Calculated properties

Sc6CP2S3 in No. 12 was studied in r2SCAN, where its mean Bader basin volume (Sc) equals 10.4 Å³, its mean Bader basin volume (C) equals 19.4 Å³, its mean Bader basin volume (P) equals 25.8 Å³ and its mean Bader basin volume (S) equals 25.0 Å³.
CePuPBr2 in No. 156 was studied in r2SCAN+rVV10, where its spin polarisation of current equals -67 %.
Within r2SCAN, Ba5RhAg2 in C2/c is found to have a mean Bader basin volume (Ba) of 37.9 Å³, a mean Bader basin volume (Rh) of 39.8 Å³ and a mean Bader basin volume (Ag) of 50.3 Å³.
RhPtZn in No. 6 was studied in r2SCAN, where its colour CIELAB (L*) equals 85, its colour CIELAB (a*) equals 1, its colour CIELAB (b*) equals 5 and its colour CIELAB (C*) equals 6.
BaPdCuAl5 in No. 44 was studied in r2SCAN, where its nearest neighbours (Cu–Al) equals 2.35 Å, its nearest neighbours (Pd–Al) equals 2.40 Å and its nearest neighbours (Ba–Cu) equals 3.36 Å.
Within r2SCAN, Ba6W2ON6 in No. 148 is found to have an energy above hull of 80 meV/atom, a cohesive energy of 5.18 eV/atom, a density of 6.38 g/cm³ and a formation energy with spin-orbit coupling of -1.196 eV/atom.
ScFeCoSi2 in No. 119 was studied in r2SCAN, where its interband ε2 (3 eV) equals 14 and its interband ε2 (5 eV) equals 7.5.
Within r2SCAN, PaRuZn2 in No. 11 is found to have a quadrupole coupling size (Zn) of 7.21 MHz and a highest NQR line (Zn) of 2.00 MHz.
Within r2SCAN, ZrCrP in No. 139 is found to have a field gradient Vzz (Zr) of -4.89 ×10²¹ V/m², a field gradient's asymmetry (Zr) of 0.00, a quadrupole coupling size (Zr) of 20.8 MHz, a highest NQR line (Zr) of 6.25 MHz, a field gradient Vzz (Cr) of -5.96 ×10²¹ V/m² and a field gradient's asymmetry (Cr) of 0.51.
FeScO3 in Pnma was studied in r2SCAN+U, where its energy of formation equals -2.8 eV/atom.
La3Ir2In3 in P-62m was studied in r2SCAN, where its calculated band gap with spin-orbit coupling equals 0.00 eV.
Within r2SCAN + spin-orbit coupling, RbLiMgBr4 in No. 11 is found to have a valence spin splitting of 0.00 meV, a valence spin splitting coefficient α of 0.00 eV Å, a conduction spin splitting of 0.00 meV and a conduction spin splitting coefficient α of 0.00 eV Å.